DFT (r2SCAN) run on TaWMo2S8 (space group P-6m2), neutral S-on-Mo antisite, 36-atom cell finished: mean density of states in a window of roughly ±0.4 eV centred on EF = 0.270 states/eV per atom
DFT (LDA) run on fcc cobalt, Zn at a substitutional site (Zn_Co), sublattice concentration 1/27 finished: mean density of states in a window of roughly ±0.4 eV centred on EF = 1.237 states/eV per atom, degree of spin polarisation around EF = -42.27 %, net spin magnetic moment per cell = 39.53 μB, maximum spin magnetic moment on a single atom = 1.570 μB
SCAN run on Al2NP (space group R-3m), Se incorporated on the P sublattice (Se_P), sublattice concentration 1/7 finished: mean density of states in a window of roughly ±0.4 eV centred on EF = 0.166 states/eV per atom
revPBE run on Fe6CoNiB8 (space group Pm) finished: mean density of states in a window of roughly ±0.4 eV centred on EF = 0.681 states/eV per atom, degree of spin polarisation around EF = -55.99 %, maximum spin magnetic moment on a single atom = 1.278 μB
DFT-PBEsol run on SrNb3O6 (space group R3m), Ba substituting for Sr, 1 in 7 finished: mean density of states in a window of roughly ±0.4 eV centred on EF = 0.431 states/eV per atom
PW91 run on MoAl5 (space group P6322) finished: mean density of states in a window of roughly ±0.4 eV centred on EF = 0.203 states/eV per atom
r²SCAN+rVV10 run on Nb3Te4 (space group P63/m) finished: mean density of states in a window of roughly ±0.4 eV centred on EF = 0.365 states/eV per atom
DFT (r2SCAN) run on Hf3ZrTi4Si8 (space group Pm), neutral vacant Ti site (Va_Ti) (site 1 of 4), cell size N_atoms = 32 finished: mean density of states in a window of roughly ±0.4 eV centred on EF = 0.406 states/eV per atom
DFT-PBEsol run on W3AlC2 (space group P63/mmc), In incorporated on the Al sublattice (In_Al), doped with 25% indium finished: mean density of states in a window of roughly ±0.4 eV centred on EF = 0.611 states/eV per atom
DFT-PBEsol run on Pt2Al3 (space group P-3m1), neutral Pt on the Al site (Pt_Al) (6-fold site), biaxial ε∥ = -0.8% on (0001), 45 atoms/cell finished: mean density of states in a window of roughly ±0.4 eV centred on EF = 0.232 states/eV per atom
DFT (r2SCAN) run on ThCoSn (space group P-62m), In substituting for Sn, 1 in 9 finished: mean density of states in a window of roughly ±0.4 eV centred on EF = 0.458 states/eV per atom
DFT-PBE run on vanadium arsenide (space group P63/mmc) finished: mean density of states in a window of roughly ±0.4 eV centred on EF = 0.722 states/eV per atom
DFT-PBE run on Ru4GeSi (space group Pmn21) finished: mean density of states in a window of roughly ±0.4 eV centred on EF = 0.822 states/eV per atom
DFT (r2SCAN) run on Zr2AlC MAX phase (space group P63/mmc) finished: mean density of states in a window of roughly ±0.4 eV centred on EF = 0.342 states/eV per atom
DFT-PBEsol run on cubic Laves phase CaIr2 finished: mean density of states in a window of roughly ±0.4 eV centred on EF = 0.881 states/eV per atom
DFT-PBEsol run on LaAu (space group Cmcm), Ag incorporated on the Au sublattice (Ag_Au), 1-in-12 doping, with -0.5% equibiaxial strain parallel to (001) finished: mean density of states in a window of roughly ±0.4 eV centred on EF = 0.845 states/eV per atom
DFT (r2SCAN) run on Ta3NbN4 (space group Pm), Zr incorporated on the Ta sublattice (Zr_Ta) (site 1 of 3), doped with 16.7% zirconium finished: mean density of states in a window of roughly ±0.4 eV centred on EF = 0.257 states/eV per atom
DFT-PBE run on Cu4TiP2As2 (space group P4/mmm) finished: mean density of states in a window of roughly ±0.4 eV centred on EF = 0.561 states/eV per atom
revPBE run on Pt5Pd2NiSi8 (space group Pm), Ga incorporated on the Si sublattice (Ga_Si) (site 1 of 8), doped with 12.5% gallium finished: mean density of states in a window of roughly ±0.4 eV centred on EF = 0.253 states/eV per atom
SCAN run on Li2Pd4ZnSn (space group R-3m), neutral Sn on the Zn site (Sn_Zn), cell size N_atoms = 32 finished: mean density of states in a window of roughly ±0.4 eV centred on EF = 0.373 states/eV per atom
r²SCAN+rVV10 run on TaWCo6 (space group P-6m2) finished: mean density of states in a window of roughly ±0.4 eV centred on EF = 0.632 states/eV per atom, degree of spin polarisation around EF = -25.17 %, maximum spin magnetic moment on a single atom = 0.720 μB
DFT (r2SCAN) run on HfTi7N4 (space group Amm2), S incorporated on the N sublattice (S_N) (site 1 of 3), sublattice concentration 1/8 finished: mean density of states in a window of roughly ±0.4 eV centred on EF = 0.477 states/eV per atom
DFT-PBEsol run on Pt3Hg (space group Pm-3m), Au incorporated on the Hg sublattice (Au_Hg), sublattice concentration 1/8 finished: mean density of states in a window of roughly ±0.4 eV centred on EF = 0.880 states/eV per atom
DFT (r2SCAN) run on Ti2MnOs (space group Fm-3m) (remark: doubtful) finished: mean density of states in a window of roughly ±0.4 eV centred on EF = 0.604 states/eV per atom, degree of spin polarisation around EF = -65.58 %, maximum spin magnetic moment on a single atom = 1.760 μB